Computed values

hybrid DFT (HSE06) run on Si dangling bond (backed by three O) with added Br near the interface of SiO2 on Si0.75Ge0.25(110) strained to Si, 4.3 Å deep in a-SiO2, measured from interface 2 (remark: one site in one model; the site was built around H, so may be tight; a lower structure may be missing; not checked against measurements) finished: ΔE(passivation) with Br2 molecules as the source or sink of atoms, for ε_F at midgap in Si0.75Ge0.25 (negative values exothermic) = -2.50 eV, HBr-based passivation reaction energy with 1/2 H2 by-product (negative if exothermic), Fermi energy at mid-gap of Si0.75Ge0.25 = -1.96 eV